LiZn2AlO4 (I-42m) by DFT (PBEsol) -> static k value 7
Mg2SnSiN4 (I-4), +2% uniaxial strain along [001] by DFT (PBEsol) -> static k value 9
LuWN3 (R3c) by DFT (PBEsol) -> static k value 66
LaLuO3 (P3m1), -1.5% uniaxial strain along [11-20] by DFT (PBEsol) -> static k value 21; vs experimental value: unstrained LaLuO3 (perovskite, Pnma): static permittivity 22 (single crystal)
NaNCO (R3m), +1.2% biaxial strain in the (0001) plane by DFT (PBEsol) -> static k value 4
ScGaMgO4 (R3m) by DFT (PBEsol) -> static k value 15
GaAl5As6 (Pmm2), +2.4% biaxial strain in the (001) plane by DFT (PBEsol) (remark: doubtful) -> static k value 13
KO2I (C2/c) by DFT (PBEsol) (remark: doubtful) -> static k value 6
rhombohedral Lu6MoO12 (R-3) by DFT (PBEsol) -> static k value 30
CaCN2 (I-42d) by DFT (PBEsol) -> static k value 6
Sc2S2Te (Immm) by DFT (PBEsol) (remark: doubtful) -> static k value 22
CsBaHgBi (F-43m) by DFT (PBEsol) (remark: doubtful) -> static k value 33